DFT results

DFT (r2SCAN) run on MnHg (P4/mmm) finished: total magnetic moment per atom = 0.0 Bohr magnetons per atom
r2SCAN+U run on FeGaAs2O8 (P2/m) finished: total magnetic moment per atom = 0.0 Bohr magnetons per atom
DFT (r2SCAN) run on tetragonal EuOs₂As₂ (#139) finished: total magnetic moment per atom = 1.4 Bohr magnetons per atom
DFT (r2SCAN) run on cubic TiNiSi (#216) finished: total magnetic moment per atom = 0.0 Bohr magnetons per atom
r2SCAN+U run on trigonal CsMo₃O₈ (#164) finished: total magnetic moment per atom = 0.0 Bohr magnetons per atom
r2SCANh run on hexagonal LiBeB₃N₄ (#187) finished: total magnetic moment per atom = 0.0 Bohr magnetons per atom
DFT-PBE run on triclinic Y₂Zr₅O₁₃ (#1) finished: total magnetic moment per atom = 0.0 Bohr magnetons per atom
DFT (r2SCAN) run on monoclinic Pr₃Si₂O₈Cl (#15) (remark: 4f moments left out) finished: total magnetic moment per atom = 0.0 Bohr magnetons per atom
DFT (r2SCAN) run on GdYb4O5 (I4/m) finished: total magnetic moment per atom = 0.0 Bohr magnetons per atom
DFT (r2SCAN) run on trigonal VFe₃Si₂ (#164) finished: total magnetic moment per atom = 0.0 Bohr magnetons per atom
DFT-PBE run on rhombohedral NaCo₅O₈ (#166) finished: total magnetic moment per atom = 0.0 Bohr magnetons per atom
DFT (r2SCAN) run on monoclinic Lu₂CuRuO₆ (#11) finished: total magnetic moment per atom = 0.0 Bohr magnetons per atom
r2SCAN+rVV10 run on monoclinic BaHPO₄·H₂O (#4) finished: total magnetic moment per atom = 0.0 Bohr magnetons per atom
r2SCAN+rVV10 run on rhombohedral TlGa₄AsP₄ (#160) finished: total magnetic moment per atom = 0.0 Bohr magnetons per atom
DFT (r2SCAN) run on monoclinic Cs₅Fe₄S₉ (#12) finished: total magnetic moment per atom = 0.1 Bohr magnetons per atom
rev-vdW-DF2 run on monoclinic TlInSe₂ (#8) finished: total magnetic moment per atom = 0.0 Bohr magnetons per atom